First-principles data

* ZrCuAl (P-62m), (10-10) surface, 11.3 Å film: HSEsol DOS near E<sub>F</sub> (about ±0.2 eV) 0.624 states/eV per atom
* Ni<sub>4</sub>S, (001) surface slab, thickness ≈ 10 Å, Pd substituted for the outermost Ni: WC DOS near E<sub>F</sub> (about ±0.2 eV) 0.802 states/eV per atom
* Ta<sub>2</sub>WMoC<sub>4</sub> (P3m1), (11-20) face, 4.4 Å slab: SG4 DOS near E<sub>F</sub> (about ±0.2 eV) 0.597 states/eV per atom
* ScHf<sub>4</sub>Rh<sub>5</sub> (P4/mmm), (101) face, 6.3 Å slab: r2SCAN DOS near E<sub>F</sub> (about ±0.2 eV) 0.740 states/eV per atom